First-principles data

hybrid DFT (HSE06) predicts that the point defect Sb_Al in magnesium aluminate spinel has a distance between Sb and its nearest neighbor O in the -4 charge state of 2.27 Å and an off-center displacement of Sb (charge state -4) of 0.06 Å.